## (010) GaGe$_2$LiN$_4$ surface (Pc)
r²SCAN results
ionization energy: 5.3 eV

## GaAl3As4 (P63mc), (11-20) surface
r2SCAN+rVV10 results
ionization energy: 5.5 eV

## (001) BiRbSb surface (C2/m)
r²SCAN results
ionization energy: 3.3 eV

## (010) AsGa$_7$N$_8$ surface (Cmc2$_1$)
r2SCAN+rVV10 results
ionization energy: 5.7 eV

## ZnSb2 (Pbca), (100) surface
r²SCAN results
ionization energy: 4.5 eV

## (010) wurtz-stannite Cu$_2$HgSe$_4$Si surface
r²SCAN results
ionization energy: 5.1 eV

## KSn2Br5 (I4/mcm), (102) surface
r2SCAN+rVV10 results
ionization energy: 6.3 eV

## (10$\bar{1}$4) LaN$_2$Y surface (R$\bar{3}$m)
r²SCAN results
ionization energy: 3.2 eV

## LiBO2 (R-3c), (01-12) surface
r²SCAN results
ionization energy: 5.9 eV

## (100) MnO$_8$Tb$_2$V surface (I$\bar{4}$m2)
r²SCAN results
remark: 4f levels left out
ionization energy: 6.2 eV

## (10$\bar{1}$) AgIn$_2$NaSe$_4$ surface (P2/c)
r2SCAN+rVV10 results
ionization energy: 5.2 eV

## Be9O6N2 (P63/mmc), (10-10) surface
GGA-PBEsol results
ionization energy: 5.0 eV

## (001) CoIrSe$_3$ surface (P2$_1$/c), NSP calculation
r2SCAN+rVV10 results
ionization energy: 4.8 eV

## (001)-oriented LiAl$_{2}$AsS$_{2}$ surface (I$\bar{4}$m2)
r²SCAN results
ionization energy: 4.1 eV

## Ca2Pb (Pnma), (100) surface
r²SCAN results
ionization energy: 2.7 eV

## (111) H$_6$K$_2$RuSn surface (Fm$\bar{3}$m)
r²SCAN results
ionization energy: 3.1 eV

## (010) GeInP surface (Pmn2$_1$)
r2SCAN+rVV10 results
ionization energy: 5.0 eV

## (100) hafnium tungstate surface (C2/c)
r²SCAN results
ionization energy: 9.3 eV

## (001) tetragonal bismuth(III) oxychloride surface
r2SCAN+rVV10 results
ionization energy: 7.8 eV

## (001) As$_2$CsFe$_2$ surface (I4/mmm)
r²SCAN results
ionization energy: 1.0 eV

## (010) Te$_2$Tl$_2$Zn surface (Ibam)
r²SCAN results
ionization energy: 4.8 eV

## (001) rhenium(IV) fluoride surface (I4/mmm)
r2SCAN+rVV10 results
ionization energy: 8.0 eV

## (11$\bar{2}$0) beryllium selenide surface (P6$_3$/mmc)
r2SCAN+rVV10 results
ionization energy: 5.8 eV

## (0001) Ca$_2$O$_8$Pt$_3$ surface (R$\bar{3}$m)
r²SCAN results
ionization energy: 3.0 eV

## (510) ordered InAs$_{0.2}$P$_{0.8}$ surface (Cmc2$_1$)
r2SCAN+rVV10 results
ionization energy: 5.3 eV

## (110) Fe$_2$O$_5$Sr$_2$ surface (Pbam)
r²SCAN results
ionization energy: 4.4 eV

## rubidium hexafluoroplatinate(IV) (P$\bar{3}$m1), (0001) slab
r²SCAN results
ionization energy: 6.4 eV

## (11$\bar{2}$0) As$_3$BiCu$_3$La$_3$ surface (R3c)
r²SCAN results
ionization energy: 4.4 eV

## (110) O$_6$Sc$_2$W surface (P4$_2$/mnm)
r²SCAN results
ionization energy: 7.4 eV

## (110) beta-NaFeO2-type zinc germanium dinitride surface
r2SCAN+rVV10 results
ionization energy: 5.1 eV

## (10$\bar{1}$4) MgNiO$_2$ surface (R$\bar{3}$m)
r2SCAN+U results
ionization energy: 5.0 eV

## FeVO4 (Cmcm), (011) surface
r2SCAN+U results
ionization energy: 7.9 eV